Calculated properties

DFT-r2SCAN run on RbF·H2O in C2/m finished: elastic shear modulus = 8 GPa, modulus of elasticity in tension = 21 GPa